DFT results

monoclinic ordered AgTe$_{0.5}$S$_{1.5}$ in Cc, temperature: 300
functional: Boltzmann equation in PET-MAD, on a structure that the potential relaxed and DFT didn't
mode-averaged relative phonon linewidth ⟨Γ/ω⟩ (MLFF + BTE, 300 K): 13.42 %

MnPd5S in P4/mmm, temperature: 300
functional: Boltzmann equation in PET-OMat, on a structure that the potential relaxed and DFT didn't
mode-averaged relative phonon linewidth ⟨Γ/ω⟩ (MLFF + BTE, 300 K): 4.12 %
coherence fraction κ$_C$/κ$_L$ at room temperature (MLIP, BTE): 10.63 %
fraction of the scattering of heat-carrying phonons arising from four-phonon (4ph) processes at room temperature in a Boltzmann transport calculation with a machine learning interatomic potential (MLIP): 8.8 %
κ-weighted median phonon MFP (MLIP, BTE, 300 K): 4.7 nm

alpha-manganese(II) molybdate in C2/m, temperature: 300
functional: Boltzmann equation in PET-OMat, on a structure that the potential relaxed and DFT didn't
mode-averaged relative phonon linewidth ⟨Γ/ω⟩ (MLFF + BTE, 300 K): 8.48 %

cubic ordered Sr$_{0.75}$Ca$_{0.25}$O in Pm$\bar{3}$m, temperature: 300, grain: 20
functional: Boltzmann equation in PET-MAD, on a structure that the potential relaxed and DFT didn't
mode-averaged relative phonon linewidth ⟨Γ/ω⟩ (MLFF + BTE, 300 K): 22.00 %

rhombohedral Ac$_6$NpO$_{12}$ in R$\bar{3}$, temperature: 300, grain: 50
functional: Boltzmann equation in PET-OMat, on a structure that the potential relaxed and DFT didn't
mode-averaged relative phonon linewidth ⟨Γ/ω⟩ (MLFF + BTE, 300 K): 2.46 %
coherence fraction κ$_C$/κ$_L$ at room temperature (MLIP, BTE): 10.55 %
fraction of the scattering of heat-carrying phonons arising from four-phonon (4ph) processes at room temperature in a Boltzmann transport calculation with a machine learning interatomic potential (MLIP): 5.6 %
κ-weighted median phonon MFP (MLIP, BTE, 300 K): 39.1 nm

orthorhombic EuGd$_2$Te$_4$ in Pnma, temperature: 300
functional: Boltzmann equation in PET-OMat, on a structure that the potential relaxed and DFT didn't
mode-averaged relative phonon linewidth ⟨Γ/ω⟩ (MLFF + BTE, 300 K): 3.51 %
coherence fraction κ$_C$/κ$_L$ at room temperature (MLIP, BTE): 28.16 %
fraction of the scattering of heat-carrying phonons arising from four-phonon (4ph) processes at room temperature in a Boltzmann transport calculation with a machine learning interatomic potential (MLIP): 16.0 %
κ-weighted median phonon MFP (MLIP, BTE, 300 K): 6.6 nm

rhombohedral SrNi$_4$O$_8$ in R$\bar{3}$m, temperature: 300
functional: Boltzmann equation in PET-OMat, on a structure that the potential relaxed and DFT didn't
mode-averaged relative phonon linewidth ⟨Γ/ω⟩ (MLFF + BTE, 300 K): 1.70 %
coherence fraction κ$_C$/κ$_L$ at room temperature (MLIP, BTE): 8.00 %
fraction of the scattering of heat-carrying phonons arising from four-phonon (4ph) processes at room temperature in a Boltzmann transport calculation with a machine learning interatomic potential (MLIP): 2.0 %
κ-weighted median phonon MFP (MLIP, BTE, 300 K): 12.1 nm

Bi2O2(SO4) in C2/c, temperature: 300
functional: Boltzmann equation in PET-MAD, on a structure that the potential relaxed and DFT didn't
mode-averaged relative phonon linewidth ⟨Γ/ω⟩ (MLFF + BTE, 300 K): 8.80 %

monoclinic silver orthovanadate, temperature: 300
functional: Boltzmann equation in PET-MAD, on a structure that the potential relaxed and DFT didn't
mode-averaged relative phonon linewidth ⟨Γ/ω⟩ (MLFF + BTE, 300 K): 14.90 %

hausmannite (trimanganese tetroxide), temperature: 300
functional: Boltzmann equation in PET-OMat, on a structure that the potential relaxed and DFT didn't
mode-averaged relative phonon linewidth ⟨Γ/ω⟩ (MLFF + BTE, 300 K): 1.54 %
coherence fraction κ$_C$/κ$_L$ at room temperature (MLIP, BTE): 4.69 %
fraction of the scattering of heat-carrying phonons arising from four-phonon (4ph) processes at room temperature in a Boltzmann transport calculation with a machine learning interatomic potential (MLIP): 4.8 %
κ-weighted median phonon MFP (MLIP, BTE, 300 K): 48.0 nm

monoclinic Ca$_2$Mn$_3$O$_8$ in C2/m, temperature: 300
functional: Boltzmann equation in PET-OMat, on a structure that the potential relaxed and DFT didn't
mode-averaged relative phonon linewidth ⟨Γ/ω⟩ (MLFF + BTE, 300 K): 0.90 %
coherence fraction κ$_C$/κ$_L$ at room temperature (MLIP, BTE): 2.00 %
fraction of the scattering of heat-carrying phonons arising from four-phonon (4ph) processes at room temperature in a Boltzmann transport calculation with a machine learning interatomic potential (MLIP): 3.0 %
κ-weighted median phonon MFP (MLIP, BTE, 300 K): 46.7 nm

Sn5Te6 in C2/m, temperature: 300
functional: Boltzmann equation in PET-MAD, on a structure that the potential relaxed and DFT didn't
mode-averaged relative phonon linewidth ⟨Γ/ω⟩ (MLFF + BTE, 300 K): 3.23 %
fraction of the scattering of heat-carrying phonons arising from four-phonon (4ph) processes at room temperature in a Boltzmann transport calculation with a machine learning interatomic potential (MLIP): 12.2 %
κ-weighted median phonon MFP (MLIP, BTE, 300 K): 13.4 nm

trigonal ZrTiInN in P$\bar{3}$m1, temperature: 300
functional: Boltzmann equation in PET-OMat, on a structure that the potential relaxed and DFT didn't
mode-averaged relative phonon linewidth ⟨Γ/ω⟩ (MLFF + BTE, 300 K): 0.67 %
coherence fraction κ$_C$/κ$_L$ at room temperature (MLIP, BTE): 0.63 %
fraction of the scattering of heat-carrying phonons arising from four-phonon (4ph) processes at room temperature in a Boltzmann transport calculation with a machine learning interatomic potential (MLIP): 6.5 %
κ-weighted median phonon MFP (MLIP, BTE, 300 K): 29.7 nm

cubic Gd$_3$InO$_6$ in Ia$\bar{3}$, temperature: 300
functional: Boltzmann equation in PET-OMat, on a structure that the potential relaxed and DFT didn't
mode-averaged relative phonon linewidth ⟨Γ/ω⟩ (MLFF + BTE, 300 K): 2.87 %
coherence fraction κ$_C$/κ$_L$ at room temperature (MLIP, BTE): 11.71 %
fraction of the scattering of heat-carrying phonons arising from four-phonon (4ph) processes at room temperature in a Boltzmann transport calculation with a machine learning interatomic potential (MLIP): 3.4 %
κ-weighted median phonon MFP (MLIP, BTE, 300 K): 69.8 nm

tetragonal Ga$_2$VO$_4$ in P4$_1$22, temperature: 300, grain: 50
functional: Boltzmann equation in PET-OMat, on a structure that the potential relaxed and DFT didn't
mode-averaged relative phonon linewidth ⟨Γ/ω⟩ (MLFF + BTE, 300 K): 1.13 %
coherence fraction κ$_C$/κ$_L$ at room temperature (MLIP, BTE): 2.90 %
fraction of the scattering of heat-carrying phonons arising from four-phonon (4ph) processes at room temperature in a Boltzmann transport calculation with a machine learning interatomic potential (MLIP): 2.6 %
κ-weighted median phonon MFP (MLIP, BTE, 300 K): 131.2 nm

monoclinic Sc$_2$GeTe$_4$ in C2/m, temperature: 300
functional: Boltzmann equation in PET-MAD, on a structure that the potential relaxed and DFT didn't
mode-averaged relative phonon linewidth ⟨Γ/ω⟩ (MLFF + BTE, 300 K): 26.55 %

monoclinic Ba$_2$V$_3$O$_9$ in P2$_1$, temperature: 300
functional: Boltzmann equation in PET-OMat, on a structure that the potential relaxed and DFT didn't
mode-averaged relative phonon linewidth ⟨Γ/ω⟩ (MLFF + BTE, 300 K): 4.85 %
coherence fraction κ$_C$/κ$_L$ at room temperature (MLIP, BTE): 41.80 %
fraction of the scattering of heat-carrying phonons arising from four-phonon (4ph) processes at room temperature in a Boltzmann transport calculation with a machine learning interatomic potential (MLIP): 13.5 %
κ-weighted median phonon MFP (MLIP, BTE, 300 K): 4.4 nm

monoclinic Ac$_5$Pd$_2$O$_{12}$ in C2/m, temperature: 300
functional: Boltzmann equation in PET-OMat, on a structure that the potential relaxed and DFT didn't
mode-averaged relative phonon linewidth ⟨Γ/ω⟩ (MLFF + BTE, 300 K): 1.34 %
coherence fraction κ$_C$/κ$_L$ at room temperature (MLIP, BTE): 4.35 %
fraction of the scattering of heat-carrying phonons arising from four-phonon (4ph) processes at room temperature in a Boltzmann transport calculation with a machine learning interatomic potential (MLIP): 4.2 %
κ-weighted median phonon MFP (MLIP, BTE, 300 K): 52.6 nm

In2VO5 in Pna21, temperature: 300, grain: 50
functional: Boltzmann equation in PET-OMat, on a structure that the potential relaxed and DFT didn't
mode-averaged relative phonon linewidth ⟨Γ/ω⟩ (MLFF + BTE, 300 K): 3.23 %
coherence fraction κ$_C$/κ$_L$ at room temperature (MLIP, BTE): 14.96 %
fraction of the scattering of heat-carrying phonons arising from four-phonon (4ph) processes at room temperature in a Boltzmann transport calculation with a machine learning interatomic potential (MLIP): 5.1 %
κ-weighted median phonon MFP (MLIP, BTE, 300 K): 27.7 nm

double perovskite Ba2CoReO6, temperature: 300
functional: Boltzmann equation in PET-OMat, on a structure that the potential relaxed and DFT didn't
mode-averaged relative phonon linewidth ⟨Γ/ω⟩ (MLFF + BTE, 300 K): 2.44 %
coherence fraction κ$_C$/κ$_L$ at room temperature (MLIP, BTE): 6.35 %
fraction of the scattering of heat-carrying phonons arising from four-phonon (4ph) processes at room temperature in a Boltzmann transport calculation with a machine learning interatomic potential (MLIP): 10.2 %
κ-weighted median phonon MFP (MLIP, BTE, 300 K): 20.3 nm

triclinic FeB$_2$O$_4$ in P$\bar{1}$, temperature: 300
functional: Boltzmann equation in PET-OMat, on a structure that the potential relaxed and DFT didn't
mode-averaged relative phonon linewidth ⟨Γ/ω⟩ (MLFF + BTE, 300 K): 1.20 %
coherence fraction κ$_C$/κ$_L$ at room temperature (MLIP, BTE): 4.00 %
fraction of the scattering of heat-carrying phonons arising from four-phonon (4ph) processes at room temperature in a Boltzmann transport calculation with a machine learning interatomic potential (MLIP): 5.0 %
κ-weighted median phonon MFP (MLIP, BTE, 300 K): 14.3 nm

cubic TiV$_2$O$_4$ in Fd$\bar{3}$m, temperature: 300
functional: Boltzmann equation in PET-OMat, on a structure that the potential relaxed and DFT didn't
mode-averaged relative phonon linewidth ⟨Γ/ω⟩ (MLFF + BTE, 300 K): 0.74 %
coherence fraction κ$_C$/κ$_L$ at room temperature (MLIP, BTE): 2.43 %
fraction of the scattering of heat-carrying phonons arising from four-phonon (4ph) processes at room temperature in a Boltzmann transport calculation with a machine learning interatomic potential (MLIP): 3.9 %
κ-weighted median phonon MFP (MLIP, BTE, 300 K): 60.9 nm

orthorhombic Gd$_2$ZrO$_5$ in Cmcm, temperature: 300
functional: Boltzmann equation in PET-OMat, on a structure that the potential relaxed and DFT didn't
mode-averaged relative phonon linewidth ⟨Γ/ω⟩ (MLFF + BTE, 300 K): 2.34 %
coherence fraction κ$_C$/κ$_L$ at room temperature (MLIP, BTE): 4.65 %
fraction of the scattering of heat-carrying phonons arising from four-phonon (4ph) processes at room temperature in a Boltzmann transport calculation with a machine learning interatomic potential (MLIP): 4.9 %
κ-weighted median phonon MFP (MLIP, BTE, 300 K): 51.2 nm

tetragonal strontium dioxide (SrO$_2$) in I4/mmm, temperature: 300
functional: Boltzmann equation in PET-MAD, on a structure that the potential relaxed and DFT didn't
mode-averaged relative phonon linewidth ⟨Γ/ω⟩ (MLFF + BTE, 300 K): 40.34 %

orthorhombic NaGd$_2$Se$_3$ in Immm, temperature: 300
functional: Boltzmann equation in PET-OMat, on a structure that the potential relaxed and DFT didn't
mode-averaged relative phonon linewidth ⟨Γ/ω⟩ (MLFF + BTE, 300 K): 2.02 %
coherence fraction κ$_C$/κ$_L$ at room temperature (MLIP, BTE): 1.29 %
fraction of the scattering of heat-carrying phonons arising from four-phonon (4ph) processes at room temperature in a Boltzmann transport calculation with a machine learning interatomic potential (MLIP): 10.4 %
κ-weighted median phonon MFP (MLIP, BTE, 300 K): 63.1 nm

tetragonal SrCdF$_4$ in I4$_1$/a, temperature: 300
functional: Boltzmann equation in PET-MAD, on a structure that the potential relaxed and DFT didn't
mode-averaged relative phonon linewidth ⟨Γ/ω⟩ (MLFF + BTE, 300 K): 12.61 %

tetragonal Cs$_2$AgYBr$_6$ in I4/m, temperature: 300
functional: Boltzmann equation in PET-MAD, on a structure that the potential relaxed and DFT didn't
mode-averaged relative phonon linewidth ⟨Γ/ω⟩ (MLFF + BTE, 300 K): 27.35 %

tetragonal lithium nickel vanadate (LiNiVO$_4$) in P4$_1$22, temperature: 300
functional: Boltzmann equation in PET-OMat, on a structure that the potential relaxed and DFT didn't
mode-averaged relative phonon linewidth ⟨Γ/ω⟩ (MLFF + BTE, 300 K): 3.45 %
coherence fraction κ$_C$/κ$_L$ at room temperature (MLIP, BTE): 14.34 %
fraction of the scattering of heat-carrying phonons arising from four-phonon (4ph) processes at room temperature in a Boltzmann transport calculation with a machine learning interatomic potential (MLIP): 5.3 %
κ-weighted median phonon MFP (MLIP, BTE, 300 K): 19.6 nm

monoclinic Co$_4$ZnGa$_{11}$ in P2/m, temperature: 300
functional: Boltzmann equation in PET-MAD, on a structure that the potential relaxed and DFT didn't
mode-averaged relative phonon linewidth ⟨Γ/ω⟩ (MLFF + BTE, 300 K): 1.83 %
coherence fraction κ$_C$/κ$_L$ at room temperature (MLIP, BTE): 8.94 %
fraction of the scattering of heat-carrying phonons arising from four-phonon (4ph) processes at room temperature in a Boltzmann transport calculation with a machine learning interatomic potential (MLIP): 7.8 %
κ-weighted median phonon MFP (MLIP, BTE, 300 K): 28.7 nm

BaCr2O4 in Pmmn, temperature: 300
functional: Boltzmann equation in PET-OMat, on a structure that the potential relaxed and DFT didn't
mode-averaged relative phonon linewidth ⟨Γ/ω⟩ (MLFF + BTE, 300 K): 0.86 %
coherence fraction κ$_C$/κ$_L$ at room temperature (MLIP, BTE): 2.96 %
fraction of the scattering of heat-carrying phonons arising from four-phonon (4ph) processes at room temperature in a Boltzmann transport calculation with a machine learning interatomic potential (MLIP): 4.4 %
κ-weighted median phonon MFP (MLIP, BTE, 300 K): 20.6 nm

popovite (Cu$_5$O$_2$(AsO$_4$)$_2$), temperature: 300
functional: Boltzmann equation in PET-OMat, on a structure that the potential relaxed and DFT didn't
mode-averaged relative phonon linewidth ⟨Γ/ω⟩ (MLFF + BTE, 300 K): 4.97 %
coherence fraction κ$_C$/κ$_L$ at room temperature (MLIP, BTE): 17.81 %
fraction of the scattering of heat-carrying phonons arising from four-phonon (4ph) processes at room temperature in a Boltzmann transport calculation with a machine learning interatomic potential (MLIP): 12.8 %
κ-weighted median phonon MFP (MLIP, BTE, 300 K): 32.8 nm